Computed values

Experiment gives unstrained SiC (phase not stated) an electron mass of 0.6 m_e (mean value). When SiC (P3m1) (uniaxial strain ∥ [1-100]: +1%) is calculated with GFN1-xTB (tight binding), the average electron effective mass is 0.61 m0.